Calculated properties

| Crystal | Theory | Remark | Result |
|---|---|---|---|
| amorphous Hf0.79Al0.12Si0.09O1.94 | r2SCAN with HSE06's shift | a learned potential made the glass | calculated Tauc bandgap Eg 5.64 eV; refractive index at 633 nm 2.021 |
| amorphous Se0.48Ge0.35Te0.17 | r2SCAN with HSE06's shift | a learned potential made the glass; this method failed a lab check: Tauc gap, between like materials | calculated Tauc bandgap Eg 0.941 eV |
| amorphous boron silicon aluminum oxynitride (Si/(B+Si+Al) = 0.34, Al/(B+Si+Al) = 0.28, N/(N+O) = 0.44) | r2SCAN with HSE06's shift | a learned potential made the glass | calculated Tauc bandgap Eg 5.29 eV; refractive index at 633 nm 1.729 |
| amorphous Si59Al27B14 oxynitride with 5% N | r2SCAN with HSE06's shift | a learned potential made the glass | calculated Tauc bandgap Eg 6.68 eV; refractive index at 633 nm 1.522 |
| amorphous Ta72Hf18Al10 oxide | r2SCAN with HSE06's shift | a learned potential made the glass | calculated Tauc bandgap Eg 4.84 eV; refractive index at 633 nm 2.023 |
| amorphous In0.56Ge0.25W0.19O1.91 | r2SCAN with HSE06's shift | a learned potential made the glass | calculated Tauc bandgap Eg 3.62 eV; refractive index at 633 nm 1.972 |
| amorphous Si59B21Al20 oxynitride with 33% N | r2SCAN with HSE06's shift | a learned potential made the glass | calculated Tauc bandgap Eg 5.54 eV; refractive index at 633 nm 1.672 |
| amorphous Si0.76P0.24O2.12 | r2SCAN with HSE06's shift | a learned potential made the glass | calculated Tauc bandgap Eg 8.03 eV; refractive index at 633 nm 1.485 |
| amorphous As0.47S0.28Se0.25 | r2SCAN with HSE06's shift | a learned potential made the glass; this method failed a lab check: Tauc gap, between like materials | calculated Tauc bandgap Eg 1.64 eV |
| amorphous Zr0.63Si0.29Hf0.08Ox | r2SCAN with HSE06's shift | a learned potential made the glass | calculated Tauc bandgap Eg 5.31 eV; refractive index at 633 nm 1.984 |
| amorphous Al0.58Sr0.22Hf0.2O1.49 | r2SCAN with HSE06's shift | a learned potential made the glass | calculated Tauc bandgap Eg 5.77 eV; refractive index at 633 nm 1.767 |
| amorphous hafnium lanthanum oxynitride (La/(Hf+La) = 0.09, N/(N+O) = 0.48) | r2SCAN with HSE06's shift | a learned potential made the glass | calculated Tauc bandgap Eg 3.14 eV; refractive index at 633 nm 2.467 |
| amorphous Zn0.42Ga0.3Sn0.14W0.14O1.57 | r2SCAN with HSE06's shift | a learned potential made the glass | calculated Tauc bandgap Eg 3.46 eV; refractive index at 633 nm 1.966 |
| amorphous Te0.71Sn0.15Ge0.14 | r2SCAN with HSE06's shift | a learned potential made the glass; this method failed a lab check: Tauc gap, between like materials | calculated Tauc bandgap Eg 0.368 eV |
| amorphous Nb0.63Ta0.37Ox | r2SCAN with HSE06's shift | a learned potential made the glass | calculated Tauc bandgap Eg 4.20 eV |
| amorphous Si0.6B0.22Al0.18O1.8 | r2SCAN with HSE06's shift | a learned potential made the glass | calculated Tauc bandgap Eg 7.26 eV; refractive index at 633 nm 1.480 |